Calculated properties

(101)-oriented alpha-cristobalite SiO₂ with a silanol number of 4.9 OH/nm2 (all single silanols), reaction O-W(NtBu)2(NMe2)* + H2 → O-WH(NtBu)2* + HNMe2 (co-reactant's ligand exchange; following O-H* + W(NtBu)2(NMe2)2 → O-W(NtBu)2(NMe2)* + HNMe2; the grafted W is bonded to one O of the surface), 1.63 nm² surface cell; r²SCAN+rVV10; TS bond length of the new H-N bond: 1.48 Å; TS bond length of the new W-H bond: 1.92 Å; H-H distance at the transition state (a bond that the reaction breaks): 0.94 Å; TS bond length of the scissile W-N bond: 2.10 Å; lower bound on the imaginary frequency of the transition state: 1056 1/cm